Computed values

RPBE predicts that Ta-doped Σ7 (0001) twist grain boundary in hcp Ru (1 solute atom per 1.33 nm²) (remark: the same calculation in r2SCAN missed its lab check) has a segregation energy at the preferred site with respect to the substitutional position in bulk Ru (negative = exothermic) of -0.31 eV.